First-principles data

Crystal & Case & Method & Remark & Mean bond length ⟨r⟩ of the stretching bonds [Å] \\
\hline
(101) surface of α-cristobalite SiO$_{2}$ with 4.9 Q³ silanols/nm² & band of the O-H stretch of OH bonded to Hf (one mode per cell) at the reacting site after the step Hf-O-H* + ZnEt2 → Hf-O-ZnEt* + C2H6 (earlier: HfCl4 binds at O-H and loses Cl as HCl, then H2O replaces the grafted group's Cl with OH, releasing HCl (three times)), supercell cross-section 1.6 nm² & GGA-PBEsol & another conformer than in r2SCAN+rVV10; the product may have lower forms & 0.969 \\
amorphous InGaZnO$_{4}$ with a surface OH density of 6.9 nm⁻² & band of the symmetric C-H stretch of CH3 bonded to Al (one mode per cell) at the reacting site after the step O-H* + O-AlMe2* → (O)2AlMe* + CH4 (earlier: AlMe3 monomer binds at O-H and loses Me as CH4), supercell cross-section 1.2 nm² & GGA-PBEsol & one small patch, and a learned potential made the glass; another conformer than in r2SCAN+rVV10; the product may have lower forms & 1.104 \\